First-principles data

## Zr3Be2Si2Sb2 (space group P-3m1)
r²SCAN results
formation enthalpy: -0.61 eV atom⁻¹

## quadruple perovskite BiMn7O12 (space group C2/m), (211)-oriented surface
r²SCAN results
surface formation energy: 1.09 J m-2

## Ti5Ga2 (space group Imma)
GGA-PBEsol results
formation enthalpy: -0.36 eV atom⁻¹

## potassium palladium sulfide (K2PdS) (space group Cmme)
HSE results
formation enthalpy: -0.74 eV atom⁻¹